Computed values

Formula	Case	Functional	Remark	Result
N substituting for O near the a-HfO2/a-InGa3Zn2O8 interface	0.6 Å into the amorphous InGa3Zn2O8 from interface 1, at a site bonded to 1 Ga + 1 Hf + 1 Zn	DFT-HSE06	one site in one model; one charge is only metastable; the glass itself may hold the carrier; includes a wider rearrangement of the stack; not converged with the cell's size; this method missed its lab check	transition level above valence band of amorphous InGa3Zn2O8 (+1/0) 3.09 eV; transition level below conduction band of amorphous InGa3Zn2O8 (+1/0) -0.23 eV; transition level above valence band of amorphous HfO2 (+1/0) 2.55 eV; transition level below conduction band of amorphous HfO2 (+1/0) 3.01 eV
interstitial indium near the interface between amorphous Al2O3 and the underlying amorphous InGa3Zn2O8	4.9 Å into the amorphous Al2O3 from interface 2, bonded to 5 O at charge +3, bonded to 2 O at charge +1	HISS	one site in one model; a metastable level in HSE06; includes a wider rearrangement of the stack; the defect moves or rebonds away from this site; the same calculation in HSE06 missed its lab check	transition level above valence band of amorphous InGa3Zn2O8 (+2/+1) 3.63 eV